Within r²SCAN+rVV10, C8H24As6BiN2RbS12 (space group R-3) is found to have a phonon cutoff frequency of 3151 cm⁻¹, an average phonon frequency ⟨ω⟩ of 956 cm⁻¹, a Debye temperature θ_D from the average phonon frequency of 1833 K, a widest gap in the phonon density of states of 1520 cm⁻¹, a phonon zero-point energy E_ZP of 177.7 meV/atom and a c_v at 298 K of 0.557 kJ/(kg K).
Within r2SCAN meta-GGA, barium metatitanate (BaTiO3) (space group C2/c) is found to have a phonon cutoff frequency of 807 cm⁻¹, a frequency of the uppermost LO branch as q → 0 of 807 cm⁻¹, an average phonon frequency ⟨ω⟩ of 323 cm⁻¹, a Debye temperature θ_D from the average phonon frequency of 619 K, a widest gap in the phonon density of states of 19 cm⁻¹ and a phonon zero-point energy E_ZP of 60.0 meV/atom.